Experiment gives GeO2 (P42/mnm) a Debye temperature of 870 K (tetragonal). tetragonal GeO₂ was studied in DFT (PBEsol), where its Debye temperature derived from elastic moduli equals 727.7 K.
Within DFT (PBEsol), ordered Cd₀.₅Zn₀.₅S [No. 115] is found to have a Debye temperature derived from elastic moduli of 275.0 K.
Cu1 Ru3 [No. 187] was studied in DFT (PBEsol), where its Debye temperature derived from elastic moduli equals 479.4 K.
Au1 Pt1 [No. 123] was studied in DFT (r2SCAN), where its Debye temperature derived from elastic moduli equals 171.2 K.
In experiments on GaN (P63mc), the Debye temperature is 600 K (wurtzite). wurtzite GaN [P63mc] was studied in DFT (PBEsol), where its Debye temperature derived from elastic moduli equals 615.5 K.
Within DFT (PBEsol), Be1 S2 Zn1 [No. 186] is found to have a Debye temperature derived from elastic moduli of 468.0 K.
Experimentally, Pt (Fm-3m) has a Debye temperature of 234 K (bulk value, not surface). Within DFT (PBEsol), Pt is found to have a Debye temperature derived from elastic moduli of 236.7 K.
Ag1 Cu1 Sn1 [No. 160] was studied in DFT (PBEsol), where its Debye temperature derived from elastic moduli equals 198.8 K.
NbVMo [I4mm] was studied in DFT (r2SCAN), where its Debye temperature derived from elastic moduli equals 225.1 K.
Within DFT (PBEsol), TiIrAl [I4mm] is found to have a Debye temperature derived from elastic moduli of 383.7 K.
Measurements on Tl (P63/mmc) find a Debye temperature of 100 K (hexagonal, mean characteristic temperature). Within DFT (PBEsol), hcp Tl is found to have a Debye temperature derived from elastic moduli of 77.82 K.
Within DFT (PBE), Ga1 N2 Y1 [No. 115] is found to have a Debye temperature derived from elastic moduli of 355.8 K.